DFT results

Task: estimate the HSE06 hybrid DFT result for Ca on Al's site next to Sc on Al's site in wurtzite AlN in P63mc (charge 0, spin 1/2, about C1 symmetry, nucleus: N with 4 Al at 1.86 to 1.90 Å, 2.79 Å from the atom with the most spin).
Answer: isotropic hyperfine parameter A_iso of ¹⁴N 3.61 MHz, ¹⁴N dipolar HFCC A_dip (A∥ = A_iso + 2A_dip) 3.16 MHz, C_Q(¹⁴N) 0.09 MHz, net spin within the atom's Voronoi cell 0.054 electrons, s-projected spin magnetization within the atom's PAW sphere 0.002 electrons and atomic p spin population ρ_p (PAW sphere) 0.041 electrons